| formula | symmetry | system | functional | remark | dipolar ⁹³Nb hyperfine coupling T (A∥ = A_iso + 2T) [MHz] |
|---|---|---|---|---|---|
| m-hafnia | - | Va_O-Nb_Hf pair, charge -3, spin 1, on the O site with 3 Hf at a mean 2.08 Å, about C1 symmetry, nucleus: Nb with 4 O at 2.10 to 2.24 Å and 1 Hf at 2.78 Å, part of the defect and with the most spin | DD-PBE0 on HSE06 geometries | transition-metal guests' couplings missed their lab check; the ground state is unsure; the orbital term is left out, and may be large | 21.4 |
| β-Si3N4 | P63/m | Nb on Si's site, charge -1, spin 1, about Cs symmetry, nucleus: Nb with 5 N at 1.96 to 2.60 Å, part of the defect and with the most spin | PBEsol on HSE06 geometries | transition-metal guests' couplings missed their lab check; the orbital term is left out, and may be large | 32.4 |